First-principles data

We ran PBE on a (0001) film of ScCd3 (about 7 Å thick) (remark: doubtful) and found that its density of states within about 0.2 eV of the Fermi energy is 0.572 states/eV per atom.
When zirconium(III) nitride (10-10) [P63/mmc, #194] (t_film = 8.3 Å) is calculated with LDA, the density of states within about 0.2 eV of the Fermi energy is 0.391 states/eV per atom.
When CuFeI4 [P2/m, #10] is calculated with LDA, the density of states within about 0.2 eV of the Fermi energy is 1.057 states/eV per atom, the spin polarization near the Fermi level is -29.53 % and the highest spin moment of any atom is 3.453 Bohr magnetons.
When rock-salt titanium(III) nitride (110) (t_film = 7.5 Å) is calculated with rVV10, the density of states within about 0.2 eV of the Fermi energy is 0.545 states/eV per atom.
We ran rev-vdW-DF2 on B2 HfCo (110) (t_film = 11.0 Å) (remark: not the ground state) and found that its density of states within about 0.2 eV of the Fermi energy is 0.789 states/eV per atom and its highest spin moment of any atom is 0.000 Bohr magnetons.
We ran RPBE on the (001) surface of SnGe [Pmma] (12.5 Å film, hydrogen-capped) (remark: doubtful) and found that its density of states within about 0.2 eV of the Fermi energy is 0.043 states/eV per atom.
When rutile vanadium(IV) oxide (100) (t_film = 4.5 Å) is calculated with PBE, the density of states within about 0.2 eV of the Fermi energy is 0.384 states/eV per atom, the spin polarization near the Fermi level is 99.87 % and the highest spin moment of any atom is 1.029 Bohr magnetons.
We ran PBE on the (10-10) surface of MoAl5 [P6322] (4.3 Å film) and found that its density of states within about 0.2 eV of the Fermi energy is 0.678 states/eV per atom.
When the (010) surface of GeSi4C [Imm2] (7.2 Å film) is calculated with LDA, the density of states within about 0.2 eV of the Fermi energy is 0.227 states/eV per atom.
When Ru2Co3Si5 (110) [P4/mmm, #123] (t_film = 4.1 Å) is calculated with PBEsol, the density of states within about 0.2 eV of the Fermi energy is 0.653 states/eV per atom.
We ran optB88-vdW on MoGeSi (100) [Cmmm, #65] (t_film = 4.6 Å) and found that its density of states within about 0.2 eV of the Fermi energy is 0.653 states/eV per atom.
When LiCuPb (11-20) [P63/mmc, #194] (t_film = 4.7 Å) is calculated with PBE, the density of states within about 0.2 eV of the Fermi energy is 0.561 states/eV per atom.
We ran PBE on the (100) surface of HfSiO [P4/nmm] (8.2 Å film) (remark: doubtful) and found that its density of states within about 0.2 eV of the Fermi energy is 0.328 states/eV per atom.
We ran revPBE on W2MoSi6 (100) [C2/m, #12] (t_film = 11.8 Å) and found that its density of states within about 0.2 eV of the Fermi energy is 0.348 states/eV per atom.
We ran revPBE on iron platinum (11-20) [R-3m, #166] (t_film = 9.4 Å) and found that its density of states within about 0.2 eV of the Fermi energy is 0.870 states/eV per atom, its spin polarization near the Fermi level is -53.20 % and its highest spin moment of any atom is 3.065 Bohr magnetons.
We ran optB88-vdW on NbMo (010) [Cmmm, #65] (t_film = 13.8 Å) and found that its density of states within about 0.2 eV of the Fermi energy is 0.809 states/eV per atom.
When LaCo2B2 (100) [I4/mmm, #139] (t_film = 7.1 Å) is calculated with PBEsol, the density of states within about 0.2 eV of the Fermi energy is 0.721 states/eV per atom.
We ran LDA on a sheet of 4H-NbSe2 [P-6m2] (2 layers) and found that its density of states within about 0.2 eV of the Fermi energy is 0.862 states/eV per atom.
When TaMo4 [Fmmm, #69] is calculated with PW91, the density of states within about 0.2 eV of the Fermi energy is 0.549 states/eV per atom.
When FeTi2S4 [C2/m, #12] is calculated with r2SCAN, the density of states within about 0.2 eV of the Fermi energy is 0.489 states/eV per atom.
We ran PBEsol on Ti2HfCN2 [I4/mmm, #139] and found that its density of states within about 0.2 eV of the Fermi energy is 0.375 states/eV per atom.
When the (010) surface of TaNb2N3 [Cm] (4.4 Å film) is calculated with r2SCAN, the density of states within about 0.2 eV of the Fermi energy is 0.794 states/eV per atom.
We ran LDA on a (100) film of NbMo5 (about 8 Å thick ({111} on the underlying cubic axes), with Re for the outermost Mo) (remark: doubtful: the average over energy may be far from the value at the Fermi level itself, and can even change the other way) and found that its density of states within about 0.2 eV of the Fermi energy is 0.821 states/eV per atom.
We ran PBEsol on the (100) surface of ThCo2Sn2 [P4/nmm] (4.4 Å film) and found that its density of states within about 0.2 eV of the Fermi energy is 0.930 states/eV per atom, its spin polarization near the Fermi level is -2.46 % and its highest spin moment of any atom is 0.115 Bohr magnetons.